DFT results

* 6H-SiC in P63mc: DFT (r2SCAN) phonon frequency ω of the mode with the highest Raman intensity 790 cm^-1, percent of the area under the Raman spectrum due to the strongest band 34, differential Raman cross section per unit volume of the strongest line 51 ×10⁻⁹ per cm per sr, sum of the scattering efficiencies of all Raman lines 150 ×10⁻⁹ per cm per sr, average electronic contribution to the dielectric constant 6.61; vs observed: electronic permittivity = 6.52 (6H)
* monoclinic C12H6N4O2Zn in Pc: DFT (r2SCAN) powder SHG coefficient 2.08 pm/V, max. d_SHG (all polarizations parallel) 3.68 pm/V, Miller's ratio 0.167 pm/V